DFT results

Within r2SCAN + T-matrix and Boltzmann transport, chromium at the indium position (Cr_In) in GaInZnO4 [#160] (chemically ordered model, uncharged defects at 1E20/cm³, 3 unpaired e⁻ per defect) (remark: this method missed its lab check; leaves out scattering by the defect's spin or reorientation; the real, disordered material conducts heat much less well) is found to have a mode-averaged phonon scattering rate at 0.5 THz due solely to defect-induced mass disorder of 0.0045 ns⁻¹, a mode-averaged phonon scattering rate at 1 THz due solely to defect-induced mass disorder of 0.067 ns⁻¹, a mode-averaged phonon scattering rate at 1.5 THz due solely to defect-induced mass disorder of 0.35 ns⁻¹, a mode-averaged phonon scattering rate at 2 THz due solely to defect-induced mass disorder of 0.84 ns⁻¹, a mode-averaged phonon scattering rate at 3 THz due solely to defect-induced mass disorder of 11 ns⁻¹ and a mode-averaged phonon scattering rate at 4 THz due solely to defect-induced mass disorder of 16 ns⁻¹.

hcp Ru(0001) roughened by 0.5 monolayer of its own atoms on random lattice sites and then under a thin melt-quenched RuO2 layer (41×10¹⁴ atoms/cm² in the layer, 2-sample average, 101 Å² lateral cell) was studied in DFT (r2SCAN) (remark: not checked against measurements; a learned potential made the layer), where its fraction of reflected electrons with conserved in-plane wavevector equals 0.18 and its fraction of electron reflection that is interband equals 0.65.

The reaction SiH3CH3(g) → SiH2CH3* + H* (dissociative adsorption) at neighbouring atoms of two dimers in one row (bare Si and bare Si) on clean (001) surface of silicon with 2×1 periodicity (surface cell area 2.36 nm²) was studied in r2SCAN+rVV10, where its R(Si-Si) in the transition-state geometry, new bond equals 2.91 angstrom, its TS distance between the H and Si atoms that become bonded equals 1.71 angstrom, its R(Si-H) in the transition-state geometry, bond broken equals 1.71 angstrom and its lower bound on the imaginary frequency of the transition state equals 168 1/cm.

the Nb(CH3)4Cl···Al(CH3)2Cl product complex formed by gas-phase ligand exchange between Nb(CH3)3Cl2 and Al(CH3)3 (singlet state) was studied in PBE0-D3(BJ)//ωB97X-D3(BJ) (remark: not checked against measurements), where its relative enthalpy at 298 K (vs. separated reactants) equals -67.1 kJ mol⁻¹.

Within harmonic transition-state theory on RPBE//rev-vdW-DF2, the elementary step HCl* → Cl* + H* over the silicon-terminated (112) facet of tetragonal MoSi2 with fluorine preadsorbed at 9.7 atoms nm⁻² (1.24 nm² surface supercell) (remark: the surface itself rearranges; the layer rearranges into a higher form than its reference, and a lower one may exist; may include a further rebuilding of the surface) is found to have a log10 of the reverse rate constant in s⁻¹ at 300 °C, per site at unit coverages of 3.3.

an O vacancy in amorphous Ga-Zn oxide (Ga:Zn = 1:1) (162-atom sample no. 2, Fermi level at the conduction band minimum, against ½O2) was studied in DD-PBE0 (remark: a learned potential made the glass; not checked against measurements), where its defect formation energy at the lowest-energy site, q = +2 equals 3.77 eV and its defect formation energy at the lowest-energy site, q = 0 equals 3.15 eV.

the gas-phase dissociative ionization e⁻ + SnHEt → SnEt⁺ + H + 2 e⁻ was studied in PBE0-D3(BJ)//ωB97X-D3(BJ) (remark: not checked against measurements), where its thermodynamic energy threshold E_thr at 0 K equals 9.21 eV.

Within CCSD(T)//ωB97X-D3(BJ), ion-pair dissociation of gaseous ZnI into Zn⁺ and I⁻ by electron impact (remark: not checked against measurements) is found to have a thermodynamic energy threshold E_thr at 0 K of 7.46 eV.

P21/c HfO2 with 3.12% of the cations replaced by In and 3.12% by Ta (fully relaxed Hf30InTaO64 supercell, one special quasi-random structure) was studied in r2SCAN+rVV10, where its effective coordination number around O equals 3.4 and its average bond distance of O to its bonded neighbors equals 2.125 angstrom.

Within RPA@PBEsol//r2SCAN+rVV10, CH4 on a distorted clean cubic TaN(100) surface (intact molecule, surface coverage 0.65 nm^-2) (remark: not checked against measurements; the thin slab distorts; the surface is metastable, as it has a lower form) is found to have an E_ad (negative values indicate attraction to the surface) of -0.10 eV.

detachment of PF from surface-bound Mo(PF), with both PF and Mo staying adsorbed, on Mo(110) was studied in optB88-vdW//rev-vdW-DF2 (remark: the same calculation in rev-vdW-DF2 missed its lab check), where its E_a from the adsorbed reactant equals 0.71 eV.

Interstitial H next to interstitial H in alpha-quartz SiO2 [P3221] (charge 0, atom: Si with 4 O at 1.61 to 1.62 Å, 2.5 Å from the defect) was studied in PBEsol ΔSCF on r2SCAN geometries (remark: such values missed their lab check; the frozen core may make Si's shifts 10 to 20% too large), where its ΔE_B(Si 2p) relative to the perfect crystal equals 0.05 eV.

gaseous GeMe3 (name: trimethylgermanium) was studied in ωB97M-V//ωB97X-D3(BJ) (remark: not checked against measurements), where its vertical IE equals 7.24 eV, its first adiabatic ionization energy equals 6.23 eV, its vertical electron affinity EA_v equals 0.49 eV, its EA (adiabatic) equals 1.22 eV and its anion VDE equals 1.72 eV.

Within PBEsol (partly with r2SCAN force constants) + T-matrix and Boltzmann transport, silicon at the germanium position (Si_Ge) in tetragonal GeO2 (neutral, defect concentration 1 × 10²⁰ cm⁻³) (remark: the same calculation in r2SCAN missed its lab check) is found to have a 300 K lattice thermal conductivity k_⊥c of 34.8 W/m·K and a lattice thermal conductivity along the c axis at 300 K of 54.9 W/m·K.

CH3C(CH)CHC(CH2)CH2* on Ru(10-15) was studied in rev-vdW-DF2 (remark: this method missed its lab check), where its formation energy (reference species: CH4(g), H2(g)) equals 4.47 eV.

Within ωB97X-D3(BJ), the transition state of the gas-phase reaction Hf(CH3O)(MeCp)2(CH3) + SiH3OH → Hf(OSiH3)(CH3O)(MeCp)(CH3) + MeCpH (singlet path; second reactant: a molecular model of a lone silanol, in its smallest model; surface modeled: silica; MeCpH: 1-methylcyclopentadiene) is found to have an interatomic distance R(H-C) of the incipient bond of 1.36 angstrom and a Mayer bond order (MBO) of the H–C bond being formed of 0.51.

Within detailed balance with unit sticking on optB88-vdW//rev-vdW-DF2, SiH3Br on the Si-terminated C49-TiSi2(021) surface (a < c < b) (remark: the same calculation in rev-vdW-DF2 missed its lab check on binding energies; some starts fell apart, so it may be short-lived) is found to have a log10(k_des/s⁻¹) at 200 °C of 13.0, a log10(k_des/s⁻¹) at 300 °C of 13.5 and a log10(k_des/s⁻¹) at 400 °C of 13.8.

A defect pair of interstitial hydrogen and niobium at the zirconium position (H_i–Nb_Zr) in baddeleyite (ZrO2) (q = 0, point group C1) was studied in PBEsol at r2SCAN's lattice, where its hydrogen–niobium bond distance in the defect center equals 1.746 angstrom.

Within r2SCAN on r2SCAN+rVV10 geometries, a freestanding (101)-oriented HfO2 thin film 8 cation layers thick, cut from the ferroelectric orthorhombic Pca2_1 phase (polar axis: c, biaxial strain: +1.5%, adsorbates per 37 Å² cell: 1 OH⁻ (positive face) + 1 H⁺ (negative face)) (remark: not checked against measurements; sensitive to the arrangement of H) is found to have a vacuum level difference between the polar faces (positive minus negative) of 1.64 eV.

the rock-salt TiC(001) / hcp Ru(0001) junction (bottom-up sequence, lattice matching 10:15 (surface cells), largest strain 1.3%, in-plane rotation of close-packed rows 4° per successive crystal) was studied in DFT (r2SCAN) (remark: an idealized interface), where its net Bader charge of the lower TiC layer normalised by area equals -0.3 e/nm² and its Bader charge transfer per unit area, top Ru (positive when this Ru donates electrons) equals 0.3 e/nm².

Within DFT (PBEsol), ZB AlN containing 4.17% lanthanum (cation basis) (fully relaxed Al46La2N48 supercell, one special quasi-random structure) (remark: not checked against measurements) is found to have a lattice parameter a of 4.424 angstrom.

RhAl [Pm-3m] was studied in PBEsol on rescaled r2SCAN geometries (remark: not checked against measurements), where its bulk ballistic conductance per unit area along [110] at 300 K equals 0.423 ×10¹⁵ S/m².

An In atom (neighbours O at 2.11, 2.11, 2.11 and 2.17 Å; nearest metal Zn at 3.07 Å; 2.05 Å from the defect) with the most spin in its sphere at an O vacancy (charge +1; the missing O was bonded to 1 In, 1 Ga and 2 Zn; nearest metals Zn at 1.8 Å, In at 2.0 Å, Zn at 2.3 Å, Ga at 2.5 Å and Zn at 3.2 Å) in amorphous 1:1:2 indium-gallium-zinc oxide was studied in LAK on r2SCAN geometries (remark: a learned potential made the glass; it may ionize in a larger cell; this form is never the stable one in HSE06), where its site-projected s spin magnetisation (PAW sphere) equals 0.078 electrons, its p-electron spin moment of the atom within its PAW sphere equals 0.044 electrons and its on-site d spin population (PAW sphere) equals 0.008 electrons.

The reaction N-H* + MoCl5 → N-MoCl4* + HCl at a full inhibitor layer of acetylacetone (enol) (bound by Hacac + NH2* → C5H7O2* + NH3; 3.4 per nm²) on a-Si3N4 with 4.3 NH2/nm² and 4.3 NH/nm² (1.16 nm² slab cell, gas phase at 10 Pa) was studied in transition-state theory on HSE06-D3(BJ)//r2SCAN+rVV10 (remark: not checked against measurements; from a constrained structure, not a true saddle; its edge-sharing tetrahedra may be unusually reactive; one patch of a glass that a learned potential made; the final products' energy is unknown; the slab has a lower form; with estimated vibrations), where its log10(r_net / s⁻¹) per site at 250 °C, competing reactions neglected equals -50.2, its log10(r_net / s⁻¹) per site at 400 °C, competing reactions neglected equals -39.4 and its log10(r_net / s⁻¹) per site at 550 °C, competing reactions neglected equals -32.6.